Simulation summary

- the gas-phase protolysis Hf(CH3O)4 + HBr → Hf(CH3O)3Br + CH3OH: ωB97X-D3(BJ) reaction entropy change ΔS at 298 K and a pressure of 1 bar 14.2 J/(mol K), ZPE contribution to the enthalpy of reaction 13.9 kJ/mol
- Cr/NiAl(110) (single adatom, bare surface): RPBE (remark: the same calculation in r2SCAN+rVV10 missed its lab check on barriers) E_d (hopping, easiest direction) 0.256 eV, hopping diffusion barrier E_hop along the next-easiest direction after the easiest 0.335 eV
- quartz-type germania, migration of the C(O)–V(O) pair, path: the lowest for long-range travel, charge 0: DFT (r2SCAN) (remark: a rival form or path lies close; the supercell may bias an open shell's anisotropy; not checked against measurements) migration energy E_m at ΔV/V_0 = -1.5% (hydrostatic) 2.668 eV, migration energy E_m at ΔV/V_0 = +1.5% (hydrostatic) 2.601 eV, diffusion barrier at -2% equibiaxial strain in the (001) plane 2.604 eV, diffusion barrier at +2% equibiaxial strain in the (001) plane 2.666 eV, activation energy for migration in the most favorable orientation, uniaxially stressed along [100] to -1% strain 2.644 eV, activation energy for migration in the most favorable orientation, uniaxially stressed along [100] to +1% strain 2.659 eV
- the intermediate in the aqueous cleavage of the Si-N bond of Si(OH)3-NHSi(NH2)3 (a cluster model of silicon nitride) by H3PO4, 3 further explicit waters, etchant at 1 mol/L, associative path; at this point: adduct: B3LYP-D4/C-PCM Si–N distance to the leaving group 2.096 Å